First-principles data

Sr₃V₂O₈ (strontium orthovanadate) (#5) by SOGGA11 (remark: doubtful: it includes the strain energy of another functional's geometry) -> enthalpy of formation -2.43 eV atom⁻¹
Al₃B₃Sb₄As₂ (#156) by hybrid DFT (HSE06) -> enthalpy of formation 0.14 eV atom⁻¹
SnReSe4 (C2/m) by hybrid DFT (HSE06) (remark: doubtful: it includes the strain energy of another functional's geometry) -> enthalpy of formation -0.24 eV atom⁻¹
AuScSr₂O₆ (#225) by hybrid DFT (HSE06) -> enthalpy of formation -2.11 eV atom⁻¹
Mo₂W₂SeTe₇ (#156) by DFT (LDA) (remark: doubtful: it includes the strain energy of another functional's geometry) -> enthalpy of formation -0.23 eV atom⁻¹
Cd3SnHgSe5 (R3m) by PET-OMat-S (machine-learned potential) -> enthalpy of formation -0.38 eV atom⁻¹
Sr₄SbAsBr₂ (#119) by DFT (r2SCAN) -> enthalpy of formation -1.83 eV atom⁻¹
CrRePt6 (P4/mmm) by DFT-PBEsol -> enthalpy of formation -0.08 eV atom⁻¹
MgTl₂H₄ (#139) by DFT-PBEsol -> enthalpy of formation 0.16 eV atom⁻¹
TaMoN2 (Pmm2), Pmm2 order with 33% unlike pairs by PET-OMAD-S (machine-learned potential) -> enthalpy of formation -0.96 eV atom⁻¹
Ba2PdNiSb2 (P-6m2) by MACE-MPA-0 (machine-learned potential) -> enthalpy of formation -0.75 eV atom⁻¹
Lu₂AsTe (#194) by MACE-MPA-0 (machine-learned potential) -> enthalpy of formation -1.39 eV atom⁻¹
Sn₂H₂Cl₄ (#14) by DFT (LDA) (remark: doubtful: it relaxed to a cell whose proportions differ from the given one's by over 8%) -> enthalpy of formation -0.72 eV atom⁻¹
Al₃NiCoRu (#164), P-3m1 order with 0% unlike pairs by SevenNet-l3i5 (machine-learned potential) -> enthalpy of formation -0.70 eV atom⁻¹
Ga₃PdLa₂ (#69) by DFT-PBEsol -> enthalpy of formation -0.75 eV atom⁻¹
HfAu₂K₂Te₄ (#21) by WC (remark: doubtful: it includes the strain energy of another functional's geometry) -> enthalpy of formation -0.55 eV atom⁻¹
Pb₃Hg₂S₃Se₂ (#44) by DFT-PBEsol -> enthalpy of formation -0.33 eV atom⁻¹
ZnCr₃ (#65) by SevenNet-0 (machine-learned potential) -> enthalpy of formation -0.01 eV atom⁻¹
ilmenite-type VCuO₃ (#148) by hybrid DFT (HSE06) -> enthalpy of formation -1.78 eV atom⁻¹
La₅CaS₈ (#82) by DFT-PBEsol -> enthalpy of formation -2.25 eV atom⁻¹
ZrHf₃N₄ (#221) by PET-MAD-S 1.6 (machine-learned potential) -> enthalpy of formation -1.93 eV atom⁻¹
Bi₂Pb₂S₅ (#156), P3m1 order with 36% unlike pairs by r²SCAN+rVV10 (remark: doubtful: it includes the strain energy of another functional's geometry) -> enthalpy of formation -0.55 eV atom⁻¹
TaP (I41md) by DFT-PBEsol -> enthalpy of formation -1.02 eV atom⁻¹
IrUSb (#216) by DFT (LDA) -> enthalpy of formation -0.26 eV atom⁻¹
Au₂CdBaAs₂ (#164) by PET-OMat-S (machine-learned potential) -> enthalpy of formation -0.46 eV atom⁻¹
NbCuS₃ (#11) by rev-vdW-DF2 -> enthalpy of formation -0.79 eV atom⁻¹
Pd3Co2In2 (C2/m) by BEEF-vdW -> enthalpy of formation -0.14 eV atom⁻¹
Li₂Pd₃Sr (#191) by DFT (r2SCAN) -> enthalpy of formation -0.54 eV atom⁻¹
D019 SnTi₃ (#194) by DFT-PBEsol -> enthalpy of formation -0.35 eV atom⁻¹
Nb₁₆TiTa (#12) by MACE-MPA-0 (machine-learned potential) -> enthalpy of formation 0.00 eV atom⁻¹
Sn₂Y₃Mg (#123) by DFT (r2SCAN) -> enthalpy of formation -0.53 eV atom⁻¹
Ca₃BaO₁₂ (#5) by optB88-vdW (remark: doubtful: it includes the strain energy of another functional's geometry) -> enthalpy of formation -1.89 eV atom⁻¹